Within PET-OMat-S (machine-learned potential), tetragonal LiCuGa2Se4 (space group #121) is found to have an E_form of -0.7 eV/atom.

Within GGA-PBEsol, cubic ScAuZnAl (space group #216) is found to have an E_form of -0.6 eV/atom.

Within GGA-PBEsol, monoclinic IrBiP (space group #14) is found to have an E_form of -0.4 eV/atom.

Within r2SCAN+D3(BJ), trigonal ZrAs2O6F2 (space group #164) is found to have an E_form of -2.2 eV/atom.

Rh2Cl2I3Br (space group P1) was studied in rVV10, where its E_form equals -0.7 eV/atom.

Within HSE, rhombohedral LiAgNb2O6 (space group #146) is found to have an E_form of -2.3 eV/atom.

Within HSE, tetragonal MoTaNbC3 (space group #99) is found to have an E_form of -0.4 eV/atom.

monoclinic MgPb2Br5Cl (space group #8) was studied in PBEsol+D3(BJ) (remark: doubtful: it includes the strain energy of another functional's geometry), where its E_form equals -1.3 eV/atom.

monoclinic BaSrLaNbO6 (space group #8) was studied in rev-vdW-DF2, where its E_form equals -3.3 eV/atom.

monoclinic La2RuAg (space group #11) was studied in AM05 (remark: doubtful: it includes the strain energy of another functional's geometry), where its E_form equals -0.2 eV/atom.

In3B3AlAs7 (space group R3m) was studied in GGA-PBEsol, where its E_form equals 0.2 eV/atom.

Within r²SCAN, Al5NAs4 (space group R3m) is found to have an E_form of -0.5 eV/atom.

In4Se5S (space group Cm) was studied in r2SCAN+D3(BJ), where its E_form equals -0.7 eV/atom.

Within DFT-LDA, tetragonal Cu2InAlTe4 (space group #121) (remark: doubtful: it includes the strain energy of another functional's geometry) is found to have an E_form of -0.2 eV/atom.

Within HSE, Sr2AgZn (space group Fm-3m) (remark: doubtful: it includes the strain energy of another functional's geometry) is found to have an E_form of -0.2 eV/atom.

Within SCAN, PdAgAl2 (space group P4/mmm) (remark: doubtful: it includes the strain energy of another functional's geometry) is found to have an E_form of -0.6 eV/atom.

Within PET-OMat-S (machine-learned potential), monoclinic Cs3Bi3Te2SSe3 (space group #8) is found to have an E_form of -0.7 eV/atom.

Within r2SCAN+rVV10, orthorhombic CaLaIrNi (space group #38) (remark: doubtful: it includes the strain energy of another functional's geometry) is found to have an E_form of -0.4 eV/atom.

Within mBEEF, cubic PtAl3 (space group #221) is found to have an E_form of -0.6 eV/atom.

tetragonal BaSrCu (space group #107) was studied in r²SCAN, where its E_form equals 0.1 eV/atom.

Within GGA-PBEsol, tetragonal Mn4Pd (space group #139) (remark: not the ground state) is found to have an E_form of 0.1 eV/atom.

Within SevenNet-l3i5 (machine-learned potential), hexagonal KAlO2 (potassium metaaluminate) (space group #194) is found to have an E_form of -2.3 eV/atom. In the lab, KAlO2 (Pbca) shows a formation enthalpy of -1141 kJ/mol (298 K).

Within HSE, hexagonal Au5Al (space group #189) (remark: doubtful: it includes the strain energy of another functional's geometry) is found to have an E_form of -0.2 eV/atom.

Within GGA-PBEsol, monoclinic Zn6Te5O (space group #6) is found to have an E_form of -0.4 eV/atom.